Simulation summary

Ca/Sn co-doped zinc-blende AlN (12.5% Ca and 12.5% Sn, as fractions of cation sites), stress-free, one quasi-random Al36Ca6Sn6N48 cell by HSE06 on r2SCAN+rVV10 geometries (remark: not checked against measurements) → ΔE relative to wurtzite 42.4 meV per formula unit
CH3CH2CCH adsorbed on the Co/Si termination of CoSi2(110) by optB88-vdW//rev-vdW-DF2 (remark: the same calculation in rev-vdW-DF2 missed its lab check) → binding energy to the surface (negative if bound) -2.56 eV, formation energy w.r.t. CH4(g) + H2(g) 2.85 eV
a shorted capacitor of wurtzite Al0.67Sc0.33N (0001) between Mo(110) electrodes, 8 cation planes thick, ordered alloy with zigzag chains of the rarer cation, bcc Mo strained to fit the film, abrupt single-domain model, with Ta in place of the metal of the electrode's first plane at its top interface by r2SCAN+rVV10 (remark: not checked against measurements; such voltages were far off in lab checks, mostly with the wrong sign) → built-in voltage (Φ_Bn,top − Φ_Bn,bottom)/q at D = 0 -0.15 V
the reaction SiH3N(C(CH3)(NCH(CH3)2))(CH(CH3)2)* → iPr-amd* + SiH3* on Ni/Si-terminated NiSi(010) (axes b < a < c), iPr-amd: N,N'-diisopropylacetamidinate by rev-vdW-DF2 (remark: not checked against measurements; a lower, chelated state may have been missed; a pose with a barely broken bond is lower) → Δ_rE for separately adsorbed species -0.61 eV
Ir(111), with a quarter layer of O in fcc hollows (2×2), band of the C-C stretch of CH bonded to two C and Ru (mixed with the bend of CH bonded to two C and Ru; the higher in wavenumber of 2 such; 2 modes per cell) at the reacting site after the step RuCp2 → Ru(C5H5)* + C5H5*, 1.0 nm² cell by r2SCAN+rVV10 (remark: the product may have lower forms) → mean length of the bonds involved in the stretch 1.429 angstrom, Cartesian interatomic force constant along the bond 27.7 eV/Å², relative contribution of the named vibration to the band 80 %
α-cristobalite SiO2(101) with 4.9 single silanols per nm², band of the bend of OH bonded to Si (mixed with the Si-O stretch of OH bonded to Si; motion of the slab's own bonds; 4 modes per cell) at the reacting site after the step O-SiMe3* + SiCl4 → O-SiCl3* + SiMe3Cl (earlier: SiMe3(NMe2) binds at O-H and loses NMe2 as HNMe2), 1.6 nm² cell by r2SCAN+rVV10 (remark: such values missed their lab check in r2SCAN+rVV10; the product may have lower forms) → intensity-weighted average harmonic wavenumber 884 cm^-1
SiMe3(NMe2) adsorbed on GaAs(100)-(2×2), ending in As dimers with one H each, coverage 0.78 per nm², reacted: SiC5H16N (with H from the surface, unbound) by RPBE-D3//r2SCAN+rVV10 (remark: not checked against measurements; other products may be lower) → reaction energy for chemisorption from the gas, with reaction at the surface (negative = exothermic) -0.71 eV
ordered Hf0.5Zr0.5O2 in Pc, #7, (O_i + Si_Hf) complex, polar orthorhombic phase, Hf and Zr in alternate (001) planes, charge +1, spin 1/2, about C1 symmetry, nucleus: O with 1 Si at 1.80 Å, 2 Zr at 2.12 to 2.79 Å and 1 Hf at 2.31 Å, 2.49 Å from the atom with the most spin by HSE (remark: this charge is never the stable one) → atomic p spin population ρ_p (PAW sphere) 0.015 electrons
reaction HCOOH* → CHOH* + O* on Ru(10-15) precovered with 1.2 DMBD per nm², 1.69 nm² cell, dmbd: 2,3-dimethylbutadiene by harmonic transition-state theory on rev-vdW-DF2 (remark: this method missed its lab check on clean surfaces' barriers; any barrier to entering the layer is left out) → log10 of the reactive sticking probability at 300 °C, assuming no blocking by the layer 0.0
wurtzite AlN(0001) capacitor with shorted NiAl(110) electrodes, 8 cation planes thick, CsCl-type NiAl strained to fit the film, abrupt single-domain model, polarized from bottom to top, with one N moved from the film's outermost layer into the electrode at the top interface, one per 42 Å², neutral cell by r2SCAN+rVV10 (remark: not checked against measurements; the electrode is strained by up to 6.0%; includes a slide or shear of the stack; includes the electrode's rearranging) → energy to remove that N from the film and insert it into the electrode 4.56 eV
hexagonal La2O3, (Sr_La + N_O) complex, charge +3, spin 1/2, on the O site with 4 La at a mean 2.39 Å, about C1 symmetry, nucleus: La with 6 O at 2.34 to 2.64 Å and 1 N at 3.29 Å, 3.29 Å from the atom with the most spin by r2SCAN on HSE06 geometries (remark: the isotropic part lacks core polarization) → ¹³⁹La Fermi contact hyperfine coupling 8.75 MHz, ¹³⁹La dipolar hyperfine term A_dip (A∥ = A_iso + 2A_dip) 1.99 MHz
near-interface H interstitial at Al2SiO5 on GaN(0001), 3.9 Å into the GaN from interface 1, the Ga face, (0001), of GaN against Al2SiO5, bonded to 1 N at charge +1, bonded to 3 Ga at charge -1 by HISS (remark: one site in one model; the H stays a proton, with its electrons on the stack's own atoms; its depth differs with its charge; the same calculation in HSE06 missed its lab check) → U_eff (q = 0) -1.34 eV